First-principles data

RPBE on r2SCAN+rVV10 geometries run on ferroelectric o-phase (Pca21) Hf0.5Zr0.5O2 (001) layer between two grounded W (110) contacts, monodomain film of 8 cation planes, chemically ordered, abrupt contacts, mismatch taken up by straining the bcc W, cubic fluorite as the zero of P, top interface decorated with 1/2 extra F per cation in the topmost plane (remark: not checked against measurements) finished: difference between the polarities in the two interfaces' mean electron barrier (polarized up minus down) = 0.17 eV